DFT results

| compound | space group | case | method | remark | result |
|---|---|---|---|---|---|
| BP | - | ultrathin sheet, two layers, parallel, B over B | LDA | - | theoretical direct band gap 0.305 eV |
| ordered Cd0.5Zn0.5Se0.5S0.5 | R3m | - | PBEsol+D3(BJ) | doubtful: it includes the strain energy of another functional's geometry | E_form -0.60 eV per atom |
| Na4SiGeO6 | Cm | 2 + 2 superlattice | MACE-MPA-0 (machine-learned potential) | - | E_form -2.21 eV per atom |
| NbSbTe8 | P4/m | 2 + 2 superlattice | PBE | - | ρ 6.244 g/cm^3; mean nearest-neighbour distance 2.924 Å; lattice parameter along the a axis 6.560 Å; lattice constant c 15.27 Å; mean bond length at the Nb site for 8-fold coordination 2.915 Å; mean bond length at the Sb site for 8-fold coordination 3.221 Å |